RPBE ΔSCF on r2SCAN+rVV10 geometries gives a surface Ta atom (bonded to 5 N, and to F and C of the adsorbate; 0.1 Å below the adsorbate-free surface's top heavy atom) beside reacted hexafluorobutadiene (split into C4F2 (on N and Ta) and 4 × F (on Ta)) on bare cubic TaN(100), distorted (coverage 0.65 per nm²) (remark: its lab check passed, but had no case like this; the thin slab distorts; the surface is metastable, as it has a lower form; the slab is probably too thin, so it may be 0.4 eV off; other products may be lower) a Ta 4f7/2 binding energy shift relative to the substrate peak of 0.88 eV.